Calculated properties

We ran HSE06+D3(BJ) on Hf2VS2Se4 (space group Cm, #8) and found that its magnetic moment per atom is 0.15 μB/atom.
We ran LDA on a neutral Ga vacancy (site 3 of 3) in In2Ga3AsSb4 (space group Cm, #8) (30-atom simulation cell, with respect to the elemental phases) (remark: doubtful: it includes the strain energy of another functional's geometry) and found that its defect formation energy is 2.33 eV.
When a neutral Zn vacancy (site 4 of 4) in LaAg4Zn8 (space group C2/m, #12) (simulation box of 26 atoms) is calculated with HSE, the near-Fermi-level density of states (DOS, window half-width ≈ 0.4 eV) is 0.349 states/eV per atom.
When a neutral Sc vacancy (site 3 of 3) in Sc5N4 (space group R-3m, #166) (simulation box of 36 atoms) is calculated with HISS, the near-Fermi-level density of states (DOS, window half-width ≈ 0.4 eV) is 0.141 states/eV per atom.